Computed values

Compound	Space group	System	Method	Remark	Result
TiNbCu2	P4/nmm	-	DFT (r2SCAN)	-	net moment 0.00 μB/atom
SrPdIn2	Cmcm	(010) surface plane	RPBE	-	adsorption energy of CO by RPBE -0.46 eV
Pd5Al3	I4/mmm	(114) surface plane	DFT (r2SCAN)	-	surface energy 1.40 J/m2
Sc3Ge2	P4/mbm	point defect O_i	DFT (r2SCAN)	-	binding energy of one added O atom 5.91 eV; volume that one added O atom takes up -1.2 Å³; change of the cell's net moment with one O atom added -0.61 μB
Bi11SnF36	C2	-	r²SCAN0	-	theoretical band gap 2.84 eV
monticellite (CaMgSiO4)	Pnma	-	r²SCAN (on a learned potential's structures, which DFT didn't relax again where its forces were small, with any size correction from that potential's own relaxations)	-	migration barrier for interstitial Cu along the easiest path 0.677 eV
Ag5In2	Cccm	(130) surface plane	DFT (r2SCAN)	-	work function 4.34 eV
Ta3AlB8	P6/mmm	-	DFT (r2SCAN)	-	volume 8.9 Å³/atom
HfTi7(CO3)16	P-1	-	r²SCANh	-	volume 11.8 Å³/atom
Zr5Ge3	P63/mcm	-	r²SCAN+rVV10	-	mean surface energy of the equilibrium shape 2.071 J/m²; share of the equilibrium shape on its main form of face 36 %; flatness of the equilibrium shape 1.1; elongation of the equilibrium shape 1; sphericity of the equilibrium shape 0.96; formation energy of a 5 nm particle -0.580 eV per atom
hexagonal Nb5Si3	-	point defect C_i	DFT (r2SCAN)	-	binding energy of one added C atom 2.91 eV; volume that one added C atom takes up 0.0 Å³; change of the cell's net moment with one C atom added 0.00 μB
Pd4Cu3Ge	I4/mmm	(114) surface plane	DFT (r2SCAN)	-	work function 4.82 eV
Ba7CaBi16O48	P-31m	-	DFT (r2SCAN)	-	energy of formation -1.48 eV/atom
brownmillerite-type Ca2Al2O5	-	(310) surface plane	r²SCAN+rVV10	may be polar	surface energy 1.84 J/m2
ZrNi2Si2	I4/mmm	(001) surface plane, slab: large	RPBE	-	adsorption energy of N by RPBE -1.62 eV
Zr9O2N4	C2/m	(310) surface plane	DFT-PBEsol	-	work function 2.89 eV